Calculated properties

At the r²SCAN level, a neutral Al interstitial in LaYAl6 (P-6m2) (48-atom cell) shows a near-Fermi-level density of states (DOS, window half-width ≈ 0.4 eV) of 0.281 states/eV per atom.
According to r²SCAN, Ni substituting for Co (6-fold site) in Co9S8 (I4/mmm) (1 in 18) has a length of lattice vector a of 6.897 Å, a lattice parameter c of 9.748 Å, a mean dopant–neighbour distance over the 6 closest atoms of 2.369 Å and an atomic volume change ΔΩ/Ω_0 of 1.048 %.
At the PBE+D3(BJ) level, a neutral Se vacancy defect (site 2 of 4) in GaIn3Se4 (P3m1) (32-atom supercell, elemental reference states) (remark: doubtful) shows a defect formation enthalpy ΔH_f of 2.17 eV.
According to MACE-MPA-0 (machine-learned potential), Cd substituting for Sb in Pt2Bi3Sb (R-3) (1 in 4) has a substitution energy of 0.83 eV.
At the r²SCAN level, the (11-20) surface of δ′-NbN (P63/mmc) (6.0 Å film) shows a near-Fermi-level density of states (DOS, window half-width ≈ 0.2 eV) of 0.569 states/eV per atom.
According to GGA-PBEsol, an As dopant on a Se site in a sheet of GaSe (gallium selenide) (1/18 substitution) has a total spin moment m_s of the cell of 1 Bohr magnetons and a maximum atom-resolved spin moment of 0.160 Bohr magnetons.
According to SevenNet-0 (machine-learned potential), a neutral La vacancy (12-fold site) in La8Te (P-62m) (27-atom cell, Te-rich) has a defect formation enthalpy ΔH_f of 0.45 eV.
According to GGA-PBEsol, the (0 0 1) facet of low cristobalite (silica) (film thickness 5.3 Å) has a surface formation energy of 2.06 J m⁻². Measurements on SiO2 (phase not stated) find a mean surface energy of 0.2577 J/m² (powder, filler surface in air, sum of dispersion and polar components, gravimetric wetting measurement).